Q: What does PBEsol give for Al5Sb2As3 (Cm) (remark: doubtful)?
A: The mean electronic relative permittivity is 10.71 and the long-wavelength refractive index (mean over directions) is 3.273.

Q: What does PBEsol give for Zn2AlBiO6 (R3) (-3% biaxial strain in the (11-20) plane) (remark: doubtful)?
A: The mean electronic relative permittivity is 5.790 and the long-wavelength refractive index (mean over directions) is 2.406.

Q: What does PBEsol give for ScBiO4 (P2/c, no. 13) (remark: doubtful)?
A: The mean electronic relative permittivity is 6.331 and the long-wavelength refractive index (mean over directions) is 2.516.

Task: estimate the r2SCAN+D3(BJ) result for AlGaSb2O8 (P2, no. 3).
Answer: mean electronic relative permittivity 3.954 and long-wavelength refractive index (mean over directions) 1.988

Task: estimate the r2SCAN result for P2Se5 (Fdd2).
Answer: mean electronic relative permittivity 4.651 and long-wavelength refractive index (mean over directions) 2.157

Task: estimate the r2SCAN result for CsGaS2 (I4/mcm, no. 140).
Answer: mean electronic relative permittivity 4.206, long-wavelength refractive index (mean over directions) 2.051 and birefringence (extraordinary less ordinary index) 0.261

Q: What does r2SCAN+D4 give for LiCdInSe3 (Cm, no. 8) (+2.4% (001) biaxial strain, out-of-plane dimension fixed)?
A: The mean electronic relative permittivity is 5.714 and the long-wavelength refractive index (mean over directions) is 2.390.

Q: What does r2SCAN give for B3 calcium selenide?
A: The mean electronic relative permittivity is 3.642, the long-wavelength refractive index (mean over directions) is 1.908 and the birefringence (extraordinary less ordinary index) is 0.000.
Experiment gives CaSe (B1, Fm-3m) a refractive index of 2.274 (at 589 nm). Experiment gives CaSe (rock-salt, Fm-3m) an electronic permittivity of 5.04.

Task: estimate the PBEsol result for Ag2GaBTe4 (I-4, no. 82) (remark: doubtful).
Answer: mean electronic relative permittivity 12.38 and long-wavelength refractive index (mean over directions) 3.518

Task: estimate the LDA result for NaSrAlH6 (F-43m, no. 216).
Answer: mean electronic relative permittivity 4.135, long-wavelength refractive index (mean over directions) 2.033 and birefringence (extraordinary less ordinary index) 0.000

Task: estimate the EV93 result for Mg2AgInSe4 (I-42m) (-0.75% biaxial strain in the (100) plane).
Answer: mean electronic relative permittivity 5.490 and long-wavelength refractive index (mean over directions) 2.343

Task: estimate the PBEsol result for ordered Sn0.75Si0.25O2 (C2, no. 5).
Answer: mean electronic relative permittivity 2.702 and long-wavelength refractive index (mean over directions) 1.644

Task: estimate the r2SCAN+D3(BJ) result for α-silicon nitride (+4.5% (11-20) biaxial strain, out-of-plane dimension fixed).
Answer: mean electronic relative permittivity 4.161 and long-wavelength refractive index (mean over directions) 2.040
In the lab, unstrained Si3N4 (amorphous) shows an electronic permittivity of 3.8. In the lab, unstrained Si3N4 (α, P31c) shows a refractive index of 2.1 (single crystal).

Q: What does r2SCAN give for BaHfN2 (I-42d, no. 122)?
A: The mean electronic relative permittivity is 5.874, the long-wavelength refractive index (mean over directions) is 2.424 and the birefringence (extraordinary less ordinary index) is -0.103.

Q: What does r2SCAN+D3(BJ)-ATM give for CsHS (P21/m)?
A: The mean electronic relative permittivity is 2.688 and the long-wavelength refractive index (mean over directions) is 1.640.

Q: What does PBEsol+D3(BJ) give for Mg3PCl3 (Pm, no. 6)?
A: The mean electronic relative permittivity is 3.419 and the long-wavelength refractive index (mean over directions) is 1.849.

Q: What does LDA give for NaLi2N9 (C2/m)?
A: The mean electronic relative permittivity is 2.696 and the long-wavelength refractive index (mean over directions) is 1.642.

Q: What does r2SCAN+D3(BJ)-ATM give for AgHgPTe4 (Pc, no. 7) (remark: doubtful)?
A: The mean electronic relative permittivity is 13.31 and the long-wavelength refractive index (mean over directions) is 3.648.

Q: What does AM05 give for CsLaTe2O8 (P-3m1)?
A: The mean electronic relative permittivity is 2.777, the long-wavelength refractive index (mean over directions) is 1.667 and the birefringence (extraordinary less ordinary index) is -0.030.

Task: estimate the N12 result for CsRbY2O4 (P-6m2, no. 187).
Answer: mean electronic relative permittivity 3.776, long-wavelength refractive index (mean over directions) 1.943 and birefringence (extraordinary less ordinary index) -0.074

Q: What does r2SCAN+D3(BJ) give for Lu2Si2Se7 (C2/m)?
A: The mean electronic relative permittivity is 7.014 and the long-wavelength refractive index (mean over directions) is 2.648.

Q: What does r2SCAN+D4 give for monoclinic gallium(III) sulfide (-1.2% (001) biaxial strain)?
A: The mean electronic relative permittivity is 5.547 and the long-wavelength refractive index (mean over directions) is 2.355.
Experimentally, unstrained Ga2S3 (γ, F-43m) has an electronic permittivity of 5.8 (298 K, infrared reflectivity).

Task: estimate the r2SCAN result for Ba2BiNbO6 (R-3, no. 148) (+2% (0001) biaxial strain).
Answer: mean electronic relative permittivity 5.509, long-wavelength refractive index (mean over directions) 2.347 and birefringence (extraordinary less ordinary index) -0.035

Task: estimate the PBEsol result for Be2CdS2Se (Cmc21, no. 36).
Answer: mean electronic relative permittivity 6.285 and long-wavelength refractive index (mean over directions) 2.507